Calculated properties

r²SCAN predicts that Ga2Y [P6/mmm] has a 450 nm reflectance of 43 %, a 550 nm reflectance of 47 %, a 633 nm reflectance of 48 % and a 650 nm reflectance of 50 %.
r²SCAN gives LaNi9Si4 [I4/mcm] a 450 nm reflectance of 45 %, a 550 nm reflectance of 50 %, a 633 nm reflectance of 51 % and a 650 nm reflectance of 51 %.
r²SCAN predicts that GeLa2Pt [P21/m] has a 450 nm reflectance of 44 %, a 550 nm reflectance of 47 %, a 633 nm reflectance of 52 % and a 650 nm reflectance of 52 %.
r²SCAN gives Ga7Sc [Fm-3m] a 450 nm reflectance of 80 %, a 550 nm reflectance of 80 %, a 633 nm reflectance of 83 % and a 650 nm reflectance of 84 %.
r²SCAN predicts that Pd9SnTi2 [P4/mmm] has a 450 nm reflectance of 61 %, a 550 nm reflectance of 66 %, a 633 nm reflectance of 66 % and a 650 nm reflectance of 66 %.
r²SCAN gives AlGa10Mg6 [P-31m] a 450 nm reflectance of 85 %, a 550 nm reflectance of 85 %, a 633 nm reflectance of 85 % and a 650 nm reflectance of 85 %.
r²SCAN predicts that Ca5InPd2 [I4/mcm] has a 450 nm reflectance of 58 %, a 550 nm reflectance of 60 %, a 633 nm reflectance of 65 % and a 650 nm reflectance of 66 %.
r²SCAN predicts that GaIrNiTi [I-4m2] has a 450 nm reflectance of 52 %, a 550 nm reflectance of 55 %, a 633 nm reflectance of 54 % and a 650 nm reflectance of 55 %.
r²SCAN predicts that As4CuLa2Pt3 [P-4m2] has a 450 nm reflectance of 48 %, a 550 nm reflectance of 46 %, a 633 nm reflectance of 41 % and a 650 nm reflectance of 41 %.
r²SCAN predicts that RuTi2W [P4/mmm] has a 450 nm reflectance of 54 %, a 550 nm reflectance of 55 %, a 633 nm reflectance of 56 % and a 650 nm reflectance of 56 %.
r²SCAN gives HfNi2Ti [R-3m] a 450 nm reflectance of 42 %, a 550 nm reflectance of 52 %, a 633 nm reflectance of 53 % and a 650 nm reflectance of 52 %.
r²SCAN gives Ga3In5Mg3 [P-62m] a 450 nm reflectance of 85 %, a 550 nm reflectance of 88 %, a 633 nm reflectance of 88 % and a 650 nm reflectance of 88 %.
r²SCAN+rVV10 gives BaIrSr3 [Cmcm] a 450 nm reflectance of 45 %, a 550 nm reflectance of 47 %, a 633 nm reflectance of 47 % and a 650 nm reflectance of 47 %.
r²SCAN gives HfMoMn4 [F-43m] a 450 nm reflectance of 56 %, a 550 nm reflectance of 55 %, a 633 nm reflectance of 57 % and a 650 nm reflectance of 57 %.
r²SCAN predicts that CaCu4Y [Immm] has a 450 nm reflectance of 51 %, a 550 nm reflectance of 56 %, a 633 nm reflectance of 71 % and a 650 nm reflectance of 71 %.
r²SCAN predicts that P2Pt2SrY [P-3m1] has a 450 nm reflectance of 30 %, a 550 nm reflectance of 42 %, a 633 nm reflectance of 50 % and a 650 nm reflectance of 52 %.